First-principles data

formula	space group	functional	remark	result
TaNb2W3	#38	DFT-PBEsol	doubtful	directionally averaged bare plasma frequency 7.165 eV
SrAl	#221	DFT-PBEsol	-	directionally averaged bare plasma frequency 5.193 eV; orientationally averaged ρλ figure of merit 13.37 10⁻¹⁶ Ω m²
La3SnO	#221	DFT-PBEsol	-	directionally averaged bare plasma frequency 4.799 eV; orientationally averaged ρλ figure of merit 10.77 10⁻¹⁶ Ω m²; Poisson's ratio (Hill) 0.283; longitudinal wave velocity of the polycrystalline aggregate 4.209 km s⁻¹; speed of sound (shear waves, polycrystal) 2.316 km s⁻¹; θ_D from the mean sound velocity 263.4 K
AgZr3	#139	DFT (r2SCAN)	doubtful	directionally averaged bare plasma frequency 3.766 eV; ω_p (basal plane) 3.892 eV; unscreened plasma frequency along c 3.502 eV
ScLaNi4	#216	DFT-PBEsol	-	directionally averaged bare plasma frequency 2.634 eV; orientationally averaged ρλ figure of merit 23.67 10⁻¹⁶ Ω m²; Poisson's ratio (Hill) 0.338; longitudinal wave velocity of the polycrystalline aggregate 4.958 km s⁻¹; speed of sound (shear waves, polycrystal) 2.452 km s⁻¹; θ_D from the mean sound velocity 335.9 K
Rh2NiInB	P4/mmm	DFT (r2SCAN)	-	directionally averaged bare plasma frequency 1.720 eV; ω_p (basal plane) 1.805 eV; unscreened plasma frequency along c 1.535 eV; orientationally averaged ρλ figure of merit 65.16 10⁻¹⁶ Ω m²; in-plane ρ_0 × λ (⊥ c) 58.50 10⁻¹⁶ Ω m²; ρ_0λ along c 84.36 10⁻¹⁶ Ω m²
Ba2AuCu2	#166	DFT (r2SCAN)	-	directionally averaged bare plasma frequency 2.923 eV; ω_p (basal plane) 3.323 eV; unscreened plasma frequency along c 1.883 eV; orientationally averaged ρλ figure of merit 26.16 10⁻¹⁶ Ω m²; in-plane ρ_0 × λ (⊥ c) 21.74 10⁻¹⁶ Ω m²; ρ_0λ along c 44.12 10⁻¹⁶ Ω m²
BaGe2	#166	DFT-PBEsol	doubtful: two programs disagree under PBEsol	directionally averaged bare plasma frequency 1.832 eV; ω_p (basal plane) 1.591 eV; orientationally averaged ρλ figure of merit 70.20 10⁻¹⁶ Ω m²; in-plane ρ_0 × λ (⊥ c) 86.08 10⁻¹⁶ Ω m²